{"compound": "gaseous SbH2Br", "system": "name: bromodihydridoantimony", "method": "ωB97X-D3(BJ)", "Sb(center)–H(ligand) distance [Å]": 1.702, "Sb–Br distance [Å]": 2.491, "bromine–antimony–hydrogen angle [deg]": 94, "θ_H-Sb-H [deg]": 91}
{"compound": "TaN", "space_group": "P-62m, hexagonal", "system": "chlorine trapped by the tantalum vacancy, the lowest of the inequivalent Ta sites, Cl next to 1 Ta and 6 N, including the vacancy's formation, Cl taken from HCl with release of H2, removed Ta referred to the pure element", "method": "DFT (r2SCAN)", "remark": "not checked against measurements", "solution energy without ZPE correction [eV]": 7.12, "ZPE-corrected solution energy [eV]": 7.13}
{"compound": "gaseous Cu(OEt)", "system": "name: ethoxocopper", "method": "ωB97M-V//ωB97X-D3(BJ)", "E(cation, optimized) − E(cation, neutral geometry) [eV]": -0.15, "change in anion energy upon geometry optimization from the neutral structure [eV]": -0.08}
{"compound": "gas-phase reaction Cu(OtBu) → Cu(OH) + Me2C=CH2", "method": "transition-state theory on ωB97M(2)//PBE0-D3(BJ)", "remark": "not checked against measurements; the program warned about an electronic state", "log10 k_uni (s⁻¹) in the high-pressure limit at 200 °C": -13.3, "log10 k_uni (s⁻¹) in the high-pressure limit at 300 °C": -8.6, "log10 k_uni (s⁻¹) in the high-pressure limit at 400 °C": -5.3}
{"compound": "O in place of one N atom in the top plane of the TiN(100) surface", "method": "RPBE on rescaled rev-vdW-DF2 geometries", "remark": "the same calculation in rev-vdW-DF2 missed its lab check on pure metals", "substitution energy (O taken from gaseous H2O minus H2, N returned to gaseous NH3 minus 3/2 H2) [eV]": -0.59}
{"compound": "Ti(OMe)4 adsorbed on α-cristobalite SiO2(101) with 2.4 OSiMe3 and 2.4 OH per nm²", "system": "coverage 0.61 per nm², intact", "method": "HSE06-D3//r2SCAN+rVV10", "remark": "not checked against measurements; one of several forms of this termination; counts from the monomer, though the vapour can be largely dimers", "E_slab+ads − E_slab − E_ads,free [eV]": -0.95}
{"compound": "La-doped, O-deficient anatase TiO2 (4 La_Ti + 2 V_O in 8 f.u.)", "system": "lowest arrangement found, stress-free, space group P21/c", "method": "DFT (PBEsol)", "remark": "not checked against measurements; the anatase cell is probably only metastable; the anatase cell is partly reconstructed", "lowest non-acoustic phonon frequency at the gamma point (22-atom cell, LO-TO splitting omitted) [cm^-1]": 32, "highest Γ-point optical phonon frequency (22-atom cell, without LO-TO splitting) [cm^-1]": 873}
{"compound": "β-Si3N4(0001) (NH2: 6.0 nm⁻², NH: 6.0 nm⁻²)", "system": "etch step (*N)2(*NH)TiF + H2O(g) → (*N)2TiF(OH)···*NH2 (H2O adding across the Ti-N back bond (to *NH); Ti in place of the reacting Si atom), 1.50 nm² cell", "method": "r2SCAN+rVV10", "Ti-O distance at the transition state (a bond that the reaction forms) [Å]": 2.15, "N-H distance at the transition state (a bond that the reaction forms) [Å]": 1.35, "scissile O–H bond length in the transition structure [Å]": 1.14, "lower bound on the wavenumber of the unstable (imaginary) mode at the TS [cm^-1]": 725}